Simulation summary

r²SCAN shifted to the HSE06 gap gives Na₃NbF₇ [Cm, No. 8] an index of refraction at 14° to the a-axis for a wavelength of 589 nm of 1.44, a refractive index at 589 nm for light polarized along b of 1.46 and a refractive index n for 589 nm light polarised at 47° to the c axis of 1.47.
r²SCAN+rVV10 shifted to the HSE06 gap predicts that C₁₆H₁₆CuN₄O₈ [P1̄, No. 2] has an index of refraction at 26° to the a-axis for a wavelength of 589 nm of 1.53, a refractive index n for 589 nm light polarised at 17° to the c axis of 1.98 and a n (λ = 589 nm, E at 45° to b) of 2.02.
r²SCAN+U shifted to the HSE06 gap gives TiNbO₄ [I4₁md, No. 109] a refractive index perpendicular to the c axis at 589 nm of 2.61 and a refractive index nc at 589 nm of 3.78.
r²SCAN shifted to the HSE06 gap + spin-orbit coupling gives Ba2CaBi2 [Ibam] a n (E ∥ a, λ = 589 nm) of 4.05, a refractive index at 589 nm for light polarized along b of 3.27 and a refractive index nc at 589 nm of 3.46.
r²SCAN+U shifted to the HSE06 gap gives Li₂VBr₄ [Cmmm, No. 65] a n (E ∥ a, λ = 589 nm) of 1.86, a refractive index at 589 nm for light polarized along b of 1.87 and a refractive index nc at 589 nm of 1.89.
r²SCAN+U shifted to the HSE06 gap predicts that SrV₂F₆ [P3̄1m, No. 162] has a refractive index perpendicular to the c axis at 589 nm of 1.51 and a refractive index nc at 589 nm of 1.49.
r²SCAN shifted to the HSE06 gap predicts that yttrium oxide fluoride [Fddd, No. 70] has a n (E ∥ a, λ = 589 nm) of 1.71, a refractive index at 589 nm for light polarized along b of 1.74 and a refractive index nc at 589 nm of 1.75. Experiment gives YOF (orthorhombic) a refractive index of 1.76 (at 589 nm).
r²SCAN+rVV10 shifted to the HSE06 gap predicts that C₁₃H₁₀N₂O₃ [P1̄, No. 2] has a n (λ = 589 nm, E at 24° to b) of 1.66, an index of refraction at 15° to the a-axis for a wavelength of 589 nm of 1.96 and a refractive index n for 589 nm light polarised at 36° to the c axis of 2.29.